We ran PBEsol+DMFT on the (001) surface plane of orthorhombic hafnium molybdenum germanide (HfMoGe) (space group No. 62) (slab thickness = 8.3 Å) and found that its max. long-lived d moment (PM state) is 0.130 Bohr magnetons, its maximum equal-time d-shell moment is 1.788 Bohr magnetons and its quasiparticle mass enhancement is 1.070.
When platinum at the bismuth position (Pt_Bi) in tetragonal bismuth copper oxide (Bi2CuO4) (space group No. 130) (substitution level 1/8) is calculated with WC (remark: not the ground state), the electronic DOS in a window of about ±0.4 eV centered on the Fermi energy is 0.351 states/eV per atom, the total spin moment per cell is 0.001 Bohr magnetons and the maximum site-projected spin moment is 0.002 Bohr magnetons.
We ran optB88-vdW on orthorhombic intermetallic NbSn5 (space group No. 51) and found that its electronic DOS in a window of about ±0.4 eV centered on the Fermi energy is 0.489 states/eV per atom.
When a (010) film of Sr2Ag2Ge (about 12 Å thick (on the ordered crystal's own axes), with Au for the outermost Ag) is calculated with r²SCAN, the WF is 2.97 eV.
We ran HSE12 on tetragonal strontium gallium sulfide (SrGa2S4) (space group No. 97) and found that its average electron effective mass is 0.42 m_0.
We ran HSE06 on antimony at the magnesium position (Sb_Mg) (site 1 of 2) in orthorhombic ordered Mg0.75Cd0.25O (space group No. 31) (substitution level 1/12) and found that its substitutional energy is 6.00 eV.
When a sheet of PbCN2 (space group Pnma) (2 layers) is calculated with rev-vdW-DF2, the E_vac − E_CBM is 2.86 eV.
We ran r²SCAN+rVV10 on a two-dimensional crystal of rhombohedral tin platinum selenide (Sn2PtSe6) (space group No. 148) (1 monolayer) (remark: doubtful: two programs disagree under rev-vdW-DF2) and found that its theoretical Eg (direct) is 1.786 eV.
We ran r²SCAN on a neutral indium self-interstitial (In_i) in monoclinic In5NP4 (space group No. 8) (simulation box of 30 atoms) and found that its largest displacement of a host atom is 2.080 Å.
When the (100) surface plane of orthorhombic TaLa2N3O (space group No. 71) (slab thickness = 5.9 Å) is calculated with r²SCAN, the ionization potential (IP) is 2.82 eV.
We ran HSE06 on a neutral carbon interstitial defect (C_i) in tetragonal magnesium platinum germanide (Mg3Pt12Ge) (space group No. 123) (32-site supercell, all Δμ = 0 relative to the elemental phases) (remark: doubtful: it includes the strain energy of another functional's geometry) and found that its E_f is 1.31 eV.
When tetragonal intermetallic SrCo2Ga2 (space group No. 139) is calculated with SevenNet-0 (machine-learned potential), the elastic modulus C44 is 22.93 GPa, the VRH Poisson's ratio is 0.357, the longitudinal wave speed cL in a polycrystal is 4.101 km s⁻¹, the S-wave velocity of the polycrystalline material is 1.934 km s⁻¹ and the Debye temperature (elastic) is 247.2 K.